Computed values

When KLi₂PO₃S (Cm) is calculated with DFT-PBEsol, the G_Hill is 24.15 GPa, the E_VRH is 58.98 GPa, the Poisson's ratio from the Hill-averaged bulk and shear moduli is 0.221, the polycrystalline longitudinal sound velocity is 5.265 km/s and the polycrystalline transverse sound velocity is 3.150 km/s.
When ordered RbLiMg₀.₅Zn₀.₅Se₂ (C222) is calculated with MACE-MPA-0 (machine-learned potential), the G_Hill is 13.79 GPa, the E_VRH is 34.32 GPa, the highest phonon frequency at q = 0 for the cell used in the calculation is 371.4 1/cm, the Poisson's ratio from the Hill-averaged bulk and shear moduli is 0.244, the polycrystalline longitudinal sound velocity is 3.317 km/s and the polycrystalline transverse sound velocity is 1.930 km/s.
We ran PET-OMat-S (machine-learned potential) on ordered NiGe₀.₅Si₀.₅ (Pmn2₁) and found that its G_Hill is 57.02 GPa, its E_VRH is 151.7 GPa, its Poisson's ratio from the Hill-averaged bulk and shear moduli is 0.330, its polycrystalline longitudinal sound velocity is 5.649 km/s, its polycrystalline transverse sound velocity is 2.846 km/s and its Debye temperature (elastic) is 405.5 K.
We ran PET-MAD-S 1.6 (machine-learned potential) on TiSi₃C₄ (R3m) and found that its G_Hill is 127.9 GPa, its E_VRH is 315.4 GPa, its elastic constant C11 is 426.8 GPa, its elastic constant C12 is 98.38 GPa, its elastic constant C13 is 68.03 GPa and its elastic constant C33 is 448.3 GPa.
We ran B3LYP+SOC on BeGa₂Te₃Se (P1) and found that its G_Hill is 24.46 GPa, its E_VRH is 59.52 GPa, its highest phonon frequency at q = 0 for the cell used in the calculation is 432.6 1/cm, its Poisson's ratio from the Hill-averaged bulk and shear moduli is 0.217, its polycrystalline longitudinal sound velocity is 3.673 km/s and its polycrystalline transverse sound velocity is 2.209 km/s.
We ran PET-MAD-S 1.6 (machine-learned potential) on SrCuSbF (P4/nmm) and found that its G_Hill is 25.19 GPa, its E_VRH is 65.77 GPa, its elastic constant C11 is 83.82 GPa, its elastic constant C12 is 47.72 GPa, its elastic constant C13 is 45.60 GPa and its elastic constant C33 is 66.67 GPa.
When HfTi3Si2C6 (P3m1) is calculated with PET-MAD-S 1.6+D3(BJ) (machine-learned potential), the G_Hill is 71.99 GPa, the E_VRH is 189.1 GPa, the elastic constant C11 is 300.2 GPa, the elastic constant C12 is 106.7 GPa, the elastic constant C13 is 99.76 GPa and the elastic constant C33 is 309.5 GPa.
We ran PET-OMat-S (machine-learned potential) on Ta3HfW2 (P4/mmm) and found that its G_Hill is 51.60 GPa, its E_VRH is 141.4 GPa, its elastic constant C11 is 271.0 GPa, its elastic constant C12 is 144.3 GPa, its elastic constant C13 is 140.2 GPa and its elastic constant C33 is 250.8 GPa.
We ran EAM (force field) on WTi₅ (R32) and found that its G_Hill is 41.60 GPa, its E_VRH is 112.1 GPa, its elastic constant C11 is 172.6 GPa, its elastic constant C12 is 104.7 GPa, its elastic constant C13 is 79.83 GPa and its elastic constant C33 is 226.5 GPa.
We ran PET-MAD-S 1.6 (machine-learned potential) on MgZn₂SSe₂ (Cmc2₁) and found that its G_Hill is 25.30 GPa, its E_VRH is 66.58 GPa, its Poisson's ratio from the Hill-averaged bulk and shear moduli is 0.316, its polycrystalline longitudinal sound velocity is 4.732 km/s, its polycrystalline transverse sound velocity is 2.457 km/s and its Debye temperature (elastic) is 288.8 K.
We ran SevenNet-0 (machine-learned potential) on BaCaOTe (P6₃mc) and found that its G_Hill is 12.79 GPa, its E_VRH is 34.54 GPa, its elastic constant C11 is 50.63 GPa, its elastic constant C12 is 32.68 GPa, its elastic constant C13 is 29.65 GPa and its elastic constant C33 is 62.02 GPa.
We ran PET-MAD-S 1.6 (machine-learned potential) on NaCuZnSnSe₄ (I4̄) and found that its G_Hill is 13.15 GPa, its E_VRH is 36.05 GPa, its elastic constant C11 is 58.11 GPa, its elastic constant C12 is 40.56 GPa, its elastic constant C13 is 41.24 GPa and its elastic constant C33 is 56.12 GPa.